Computed values

DFT (PBEsol) run on tetragonal Rb₂MgCl₂Br₂ (space group I4/mmm, #139) finished: V/N = 30.0 Å³/atom
r2SCAN+D3(BJ)-ATM+SOC run on rhombohedral Ca₃Ag₂Al₇ (space group R-3m, #166), neutral calcium-site vacancy (VCa) (20-fold site), 48-atom cell finished: density of electronic states g(E) within roughly 0.4 eV on either side of the Fermi level = 0.373 states/eV per atom